Simulation summary

When a Zr–H defect pair (Zr_Al–H_i) in corundum (Al2O3) (charge +1, spin 1/2, about C1 symmetry, nucleus: Al with 6 O at 1.83 to 2.04 Å, 3.36 Å from the atom with the most spin) is calculated with DFT-HSE06 (remark: this charge is never the stable one), the quadrupole coupling constant CQ(²⁷Al) is 3.47 MHz, the EFG asymmetry parameter η is 0.39, the net unpaired spin inside the atomic Voronoi polyhedron is 0.005 electrons, the s-orbital spin population in the atom's PAW sphere is 0.001 electrons, the l = 1 component of the spin population in the atom's PAW sphere is 0.002 electrons and the d contribution to the site's PAW-sphere spin magnetisation is 0.001 electrons.

When a C–Ti defect pair (CN–TiAl) in w-AlN (charge +1, spin 1/2, about C3v symmetry, nucleus: Al with 4 N at 1.89 to 1.90 Å, 2.97 Å from the atom with the most spin) is calculated with DFT-HSE06, the quadrupole coupling constant CQ(²⁷Al) is 1.43 MHz, the EFG asymmetry parameter η is 0.00, the net unpaired spin inside the atomic Voronoi polyhedron is -0.002 electrons, the s-orbital spin population in the atom's PAW sphere is 0.001 electrons, the l = 1 component of the spin population in the atom's PAW sphere is -0.002 electrons and the d contribution to the site's PAW-sphere spin magnetisation is -0.001 electrons.